DFT results

compound  system  theory  remark  thermochemical threshold energy at 0 K [eV]
gas-phase dissociative ionization e⁻ + BF3(thf) → BF2(thf)⁺ + F + 2 e⁻  thf: tetrahydrofuran  r²SCAN-D4//ωB97X-D3(BJ)  not checked against measurements  11.99
dissociative electron attachment to gas-phase ZrCl3 yielding Cl⁻ and ZrCl2  -  r²SCAN-D4//ωB97X-D3(BJ)  not checked against measurements  1.72
H⁻ + SiHCl⁺ ion-pair channel of gas-phase SiH2Cl under electron impact  -  B2GP-PLYP-D3(BJ)//ωB97X-D3(BJ)  not checked against measurements  11.01
gas-phase dissociative electron attachment e⁻ + BMe2(OiPr) → BMe2 + OiPr⁻  -  ωB97M-V//ωB97X-D3(BJ)  not checked against measurements  4.21
gas-phase dissociative electron attachment e⁻ + BCl2(OtBu) → BCl(OtBu) + Cl⁻  -  r²SCAN-D4//ωB97X-D3(BJ)  not checked against measurements  1.35
e + Zr(NH2)2 → NH2 + Zr(NH2)+ + 2e (dissociative ionization, gas phase)  -  CCSD(T)//ωB97X-D3(BJ)  not checked against measurements; a ground state's spin is unsure  10.43
gas-phase dissociative ionization e⁻ + Zr(SMe)4 → Zr(SMe)3⁺ (rearranged) + SMe + 2 e⁻  -  r²SCAN-D4//ωB97X-D3(BJ)  not checked against measurements  9.82
gas-phase dissociative electron attachment e⁻ + RuCp(dmpd) → Ru(dmpd) + Cp⁻  dmpd: 2,4-dimethylpentadienyl  B2GP-PLYP-D3(BJ)//ωB97X-D3(BJ)  not checked against measurements  3.90
the gas-phase dissociative electron attachment e⁻ + TiHF3 → TiF3 + H⁻  -  r²SCAN-D4//ωB97X-D3(BJ)  not checked against measurements  1.84
gas-phase dissociative electron attachment e⁻ + RhMe(CO)2 → RhMe(CO)⁻ + CO  -  ωB97M-V//ωB97X-D3(BJ)  not checked against measurements  -0.01
gas-phase dissociative ionization e⁻ + Htriaz → (CH3)2CHNNNH + iPr⁺ + 2 e⁻  parent molecule: 1,3-diisopropyltriazene  ωB97M-V//ωB97X-D3(BJ)  -  10.54
reaction TiCl2Br(g) + e⁻ → TiClBr⁺(g) + Cl(g) + 2e⁻  -  PBE0-D3(BJ)//ωB97X-D3(BJ)  not checked against measurements  12.45